According to LAK ΔSCF on r2SCAN geometries, an O atom (neighbours Ga at 1.92 Å (which has 4 O), Ga at 1.99 Å (5 O), In at 2.29 Å (5 O), In at 2.49 Å (5 O); 2.53 Å from the defect) at an O vacancy (charge +2; the missing O was bonded to 2 In and 2 Ga; nearest metals Ga at 2.1 Å, In at 2.3 Å, Ga at 2.4 Å, In at 2.7 Å and Ga at 3.3 Å) in non-crystalline In–Ga–Zn oxide with [In]:[Ga]:[Zn] = 2:3:1 (remark: not checked against measurements; a learned potential made the glass; without the cell's charged background, about 0.2 eV higher per unit of positive charge) has a core-level O 1s binding-energy shift (relative to its element's mean in the defect-free film) of 0.75 eV.